{"compound": "tetragonal NbYO4", "space_group": "I41/a, #88", "system": "at 1.5 GPa", "method": "DFT (r2SCAN)", "lattice constant a [Å]": 5.184, "lattice constant c [Å]": 10.93, "density [g/cm³]": 5.560, "mean distance to the nearest neighbour [Å]": 1.949, "shortest distance from O to its first shell of neighbours [Å]": 1.873, "longest distance from O to its first shell of neighbours [Å]": 1.873, "experiment": "NbYO4 (fergusonite, tetragonal, I41/a) at ambient pressure: density = 5.7 g/cm³ (natural mineral); NbYO4 (scheelite, I41/a) at ambient pressure: a = 5.16, c = 10.91 Å"}
{"compound": "SbGa3S4Te2", "space_group": "Cm, #8", "method": "hybrid DFT (HSE06)", "lattice constant a [Å]": 12.40, "lattice constant b [Å]": 7.197, "lattice constant c [Å]": 8.077, "density [g/cm³]": 4.225, "mean distance to the nearest neighbour [Å]": 2.376, "β of the conventional cell [°]": 128.8}
{"compound": "Ba6SiGeO2", "space_group": "I-42m, #121", "system": "-1.5% uniaxial strain along [110]", "method": "DFT (r2SCAN)", "lattice constant a [Å]": 7.520, "lattice constant c [Å]": 10.82, "density [g/cm³]": 5.193, "mean distance to the nearest neighbour [Å]": 2.851, "shortest distance from Ge to its first shell of neighbours [Å]": 3.424, "longest distance from Ge to its first shell of neighbours [Å]": 3.760}
{"compound": "NiPtAg4Cu10", "space_group": "Pm", "system": "+3% uniaxial strain along [001]", "method": "DFT (r2SCAN)", "lattice constant a [Å]": 4.578, "lattice constant b [Å]": 2.663, "lattice constant c [Å]": 17.66, "density [g/cm³]": 10.23, "mean distance to the nearest neighbour [Å]": 2.575, "shortest distance from Ag to its first shell of neighbours [Å]": 2.642}
{"compound": "V2Ti2SrO9", "space_group": "P1, #1", "method": "PBE+U", "lattice constant a [Å]": 3.749, "lattice constant b [Å]": 6.351, "lattice constant c [Å]": 14.65}
{"compound": "CuAgNiCo", "space_group": "Pmm2, #25", "method": "DFT (r2SCAN)", "lattice constant a [Å]": 2.595, "lattice constant b [Å]": 4.371, "lattice constant c [Å]": 4.470, "density [g/cm³]": 9.464, "mean distance to the nearest neighbour [Å]": 2.525}
{"compound": "ordered TaGa0.75Al0.25", "space_group": "Pmm2, #25", "system": "+1% uniaxial strain along [001]", "method": "DFT (r2SCAN)", "lattice constant a [Å]": 3.454, "lattice constant b [Å]": 3.764, "lattice constant c [Å]": 10.04, "density [g/cm³]": 12.22, "mean distance to the nearest neighbour [Å]": 2.533, "shortest distance from Ga to its first shell of neighbours [Å]": 2.424}
{"compound": "ordered Hf0.2Ti0.8S2", "space_group": "P-3m1, #164", "system": "+1.5% biaxial strain in the (0001) plane", "method": "r2SCAN+D3(BJ)", "lattice constant a [Å]": 3.506, "lattice constant c [Å]": 28.38, "density [g/cm³]": 3.796, "mean distance to the nearest neighbour [Å]": 2.454, "shortest distance from Hf to its first shell of neighbours [Å]": 2.509, "longest distance from Hf to its first shell of neighbours [Å]": 2.509}